First-principles data

Q: What does ωB97M-V/SMD//B3LYP-D4 give for aqueous In-N scission with HCl as the etching species (In(OH)F(H<sub>2</sub>O)-NHIn(OH)<sub>2</sub>(H<sub>2</sub>O) cluster for InN) (3 further explicit waters, etchant at 1 mol/L, its parts already together, a path on which the metal first binds the new group) (remark: this method missed its lab check; the vibrations don't confirm a saddle; includes the metal's uptake of water; the metal may hold too few waters; forms with a further bridge, which can be much lower, were left out)?
A: The ΔG of TS1 for In-Cl bond formation at 25 °C with respect to the separate reactants is -78.9 kJ/mol.